Calculated properties

| compound | symmetry | system | method | remark | result |
|---|---|---|---|---|---|
| BaYBi | I4/mmm | - | LDA | - | density of states within about 0.2 eV of the Fermi level 1.401 states/eV per atom |
| tetragonal Bi2 Co1 Hf4 | I4/mcm | (100)-oriented surface, slab thickness = 10.9 Å | r2SCAN+rVV10 | - | density of states within about 0.2 eV of the Fermi level 0.934 states/eV per atom |
| monoclinic Co1 Fe2 Se4 | C2/m | - | HSE06 | - | density of states within about 0.2 eV of the Fermi level 0.241 states/eV per atom; spin polarisation near the Fermi level 95.94 %; largest spin moment on one atom 3.051 μB |
| monoclinic Ba3 Ge2 Zn4 | C2/m | - | HISS | - | density of states within about 0.2 eV of the Fermi level 0.457 states/eV per atom |
| tetragonal C4 Ta1 Zr4 | I4/m | - | HISS | - | density of states within about 0.2 eV of the Fermi level 0.370 states/eV per atom |
| Ga1 Hf1 V1 | - | (100)-oriented slab, about 9 Å thick, orientation given in the ordered crystal's axes, with aluminum in place of the outermost gallium | HSE12s | - | density of states within about 0.2 eV of the Fermi level 0.675 states/eV per atom |
| Ag3 In8 Zn1 | - | (111)-oriented slab, approximately 11 Å thick | HSE06 | doubtful | density of states within about 0.2 eV of the Fermi level 0.388 states/eV per atom |
| Mo1 Ta4 | - | (100)-oriented slab, film thickness ~11 Å, {210}-oriented with respect to the parent cubic axes, Zr in place of the outermost Ta | r2SCAN | - | density of states within about 0.2 eV of the Fermi level 1.099 states/eV per atom |
| Pt2NiCu3 | C2/m | (100) surface, 15.6 Å film | HSE06 | - | density of states within about 0.2 eV of the Fermi level 0.377 states/eV per atom |
| monoclinic Al2 V5 | C2/m | (001)-oriented surface, slab thickness = 19.9 Å | r2SCAN | - | density of states within about 0.2 eV of the Fermi level 1.095 states/eV per atom |
| tetragonal Ag4 Au1 | I4/mmm | (001)-oriented surface, slab thickness = 10.3 Å | MS-B86bl | - | density of states within about 0.2 eV of the Fermi level 0.247 states/eV per atom |
| Mn3Rh2Pt | P-3m1 | (10-10) surface, 7.4 Å film | PBEsol | - | density of states within about 0.2 eV of the Fermi level 1.016 states/eV per atom; spin polarisation near the Fermi level 39.08 %; largest spin moment on one atom 4.005 μB |
| orthorhombic Ag1 Au1 | Pmma | - | LDA | - | density of states within about 0.2 eV of the Fermi level 0.282 states/eV per atom; mean Fermi velocity 11.72 10⁵ m/s |
| tetragonal B2 Fe2 N3 Y3 | I4/mmm | (100)-oriented surface, slab thickness = 5.1 Å | r2SCAN | - | density of states within about 0.2 eV of the Fermi level 0.381 states/eV per atom; spin polarisation near the Fermi level -31.30 %; largest spin moment on one atom 2.617 μB |
| tetragonal Cu1 Sb1 Ti1 | I4/mmm | - | SG4 | - | density of states within about 0.2 eV of the Fermi level 0.573 states/eV per atom |
| Y5Ag | P4/mmm | (110) surface, 5.0 Å film | HSE06 | - | density of states within about 0.2 eV of the Fermi level 1.328 states/eV per atom |
| tetragonal Al1 Ba1 In1 Pd2 | P4/nmm | (100)-oriented surface, slab thickness = 9.1 Å | r2SCAN | - | density of states within about 0.2 eV of the Fermi level 0.587 states/eV per atom |
| Hf2Pd2Au | Cmcm | - | OFR2 | - | density of states within about 0.2 eV of the Fermi level 0.544 states/eV per atom |
| orthorhombic Au1 La1 Pd2 | Pmma | (001)-oriented surface, slab thickness = 20.5 Å | r2SCAN+SOC | - | density of states within about 0.2 eV of the Fermi level 0.353 states/eV per atom |
| tetragonal Ge3 Ni2 Zr1 | I4/mmm | (001)-oriented surface, slab thickness = 11.9 Å | SOGGA | - | density of states within about 0.2 eV of the Fermi level 0.645 states/eV per atom |
| cubic Ge1 Mn2 Ta1 | Fm-3m | (110)-oriented surface, slab thickness = 8.3 Å | r2SCAN | - | density of states within about 0.2 eV of the Fermi level 0.506 states/eV per atom; spin polarisation near the Fermi level -4.08 %; largest spin moment on one atom 3.663 μB |
| tetragonal Ag1 Y3 Zn2 | P4/mmm | (101)-oriented surface, slab thickness = 6.7 Å | HSE06 | - | density of states within about 0.2 eV of the Fermi level 0.837 states/eV per atom |
| FeCo2B | Pnma | (010) surface, 16.3 Å film | PBEsol | - | density of states within about 0.2 eV of the Fermi level 1.004 states/eV per atom; spin polarisation near the Fermi level -53.37 %; largest spin moment on one atom 2.291 μB |
| PdAuSnSb | P3m1 | (11-20) surface, 6.3 Å film | HSE06 | - | density of states within about 0.2 eV of the Fermi level 0.492 states/eV per atom |
| Ti3Ru2 | P4/mmm | - | rMS-RPBEl | - | density of states within about 0.2 eV of the Fermi level 0.578 states/eV per atom |
| orthorhombic Rh3 V2 | Immm | (010)-oriented surface, slab thickness = 5.4 Å | r2SCAN | - | density of states within about 0.2 eV of the Fermi level 1.049 states/eV per atom; spin polarisation near the Fermi level 11.11 % |
| Ba1 Ca2 Mg1 | - | (110)-oriented slab, about 12 Å thick, orientation given in the ordered crystal's axes, with lanthanum in place of the outermost calcium | r2SCAN | doubtful | density of states within about 0.2 eV of the Fermi level 1.221 states/eV per atom |
| orthorhombic Re1 S4 W1 | Pmmn | 2D sheet, layer number N = 1 | r2SCAN+rVV10 | - | density of states within about 0.2 eV of the Fermi level 0.491 states/eV per atom |
| Nb2B3 | Cmcm | (001) surface, 6.2 Å film | r2SCAN+SOC | - | density of states within about 0.2 eV of the Fermi level 0.347 states/eV per atom |
| monoclinic Pd2 Pt4 V1 | C2/m | (110)-oriented surface, slab thickness = 10.5 Å | r2SCAN | - | density of states within about 0.2 eV of the Fermi level 0.817 states/eV per atom |
| tetragonal Al5 Co2 Ni1 | I4mm | - | v2-sregTM | - | density of states within about 0.2 eV of the Fermi level 0.535 states/eV per atom |
| rhombohedral Fe2 Mn1 Ni1 | R-3m | - | r2SCAN | - | density of states within about 0.2 eV of the Fermi level 0.771 states/eV per atom; mean Fermi velocity 3.276 10⁵ m/s; spin polarisation near the Fermi level -57.60 %; largest spin moment on one atom 3.457 μB |